{"formula": "amorphous HfO2 with 6.7 OH per nm²", "case": "reaction O-H* + ZrCl4 → O-ZrCl3* + HCl (first ligand exchange), 1.19 nm² cell", "xc": "r²SCAN+rVV10", "remark": "one patch of a glass that a learned potential made", "ZPE correction to the adsorption energy of the unreacted adsorbed state [eV]": 0.02, "change in zero-point energy from the separated reactants to the separated products [eV]": -0.12}
{"formula": "Si(100)-(2×1) slab fully Cl-capped at the dimers, one Cl per dimer atom", "case": "etch step (*Si)2(*SiCl)Si• + CH3Cl(g) → (*Si)2(*SiCl)SiCl + CH3(g) (the dangling bond taking Cl from CH3Cl), surface area of 1.18 nm² per cell", "xc": "r²SCAN+rVV10", "silicon-chlorine distance in the transition-state geometry, for the bond that forms [Å]": 2.36, "Cl-C separation at the saddle point (bond broken in the reaction) [Å]": 2.03, "ν_imag of the transition state (lower bound) [cm⁻¹]": 331}
{"formula": "wurtzite-structure ZnO with 50% of its cation sites occupied by Mg", "case": "(0001) thin film under -1% biaxial strain, one quasirandom Zn24Mg24O48 supercell, monodomain state", "xc": "PBEsol", "remark": "the same calculation in r2SCAN+rVV10 missed its lab check", "effective piezoelectric coefficient d33,f of a clamped film along the film normal [pm/V]": 6.63}
{"formula": "surface reaction HCHO_ads → HCO_ads + H_ads on CoSi(100), Co/Si termination", "xc": "r²SCAN+rVV10//rev-vdW-DF2", "remark": "the same calculation in rev-vdW-DF2 missed its lab check; the slab's lower magnetic state isn't used", "barrier height from the adsorbed reactant to the transition state [eV]": 0.38, "energy of the activated complex relative to the reactant in the gas phase [eV]": -1.32}